Simulation summary

## wurtzite ZnO with zirconium substituted on 4.17% of cation sites and a compensating cation-vacancy concentration of 4.17% of cation sites, fully relaxed, single Zn44Zr2O48 SQS
DFT (LDA) results
remark: not checked against measurements
electromechanical coupling kt²: 7.4 %

## wurtzite GaN with Li on 8.33% of the cation sites and Ti on 16.7% of the cation sites, stress-free, one quasi-random Ga36Ti8Li4N48 cell
DFT-PBEsol results
remark: not checked against measurements
electromechanical coupling kt²: 3.2 %